Calculations on Y2BiO2 [I4/mmm] (+2.4% biaxial strain in (100), no Poisson relaxation) with HSE06 hybrid DFT yield a calculated Eg of 0.00 eV. Experiment gives unstrained Y2BiO2 (I4/mmm) a band gap of 0 eV (a metal, no gap). With HSE06 hybrid DFT, we obtain for In4GaAlP2As4 [P1] a calculated Eg of 1.17 eV. With HSE06 hybrid DFT, we obtain for LiCo2Si [Fm-3m] a calculated Eg of 0.00 eV. Calculations on WC-type MoC (+3% biaxial strain in (10-10), no Poisson relaxation) with HSE06 hybrid DFT yield a calculated Eg of 0.00 eV. In experiments on unstrained MoC (NaCl type, Fm-3m), the band gap is 0 eV (a metal, no gap). Calculations on RbCrF6 [R-3] with optPBE-vdW (remark: doubtful: the gap is so narrow that the bands may be crossed or inverted) yield a calculated Eg of 0.03 eV. With HSE06 hybrid DFT, we obtain for Ge2STe [R3m] (2 GPa) a calculated Eg of 0.70 eV. With HSE06+D3(BJ), we obtain for Hf3ZrSe6Te2 [P2/m] a calculated Eg of 0.00 eV. With HSE06 hybrid DFT, we obtain for In3P2 [R-3m] a calculated Eg of 0.00 eV. Calculations on AlSiP [P3m1] (-1.5% biaxial strain in the (0001) plane) with B3LYP yield a calculated Eg of 2.34 eV. Calculations on Mg2Zn2SeS3 [C2] with r2SCAN+D3(BJ)-ATM yield a calculated Eg of 3.12 eV. With optPBE-vdW, we obtain for Ta6Cd3Ag [Amm2] a calculated Eg of 0.00 eV. With HISS, we obtain for BiSc3S2Te4 [R3m] a calculated Eg of 1.55 eV. With vdW-DF2, we obtain for BaB2SnO6 [R-3] a calculated Eg of 3.18 eV. Calculations on Ag2Al2STe3 [C2] with DD-r2SCANH yield a calculated Eg of 2.46 eV. Calculations on SrSnN2 [I-42d] with TASK yield a calculated Eg of 2.46 eV. With r2SCAN-L, we obtain for AgNi3Al4 [Cmmm] a calculated Eg of 0.00 eV.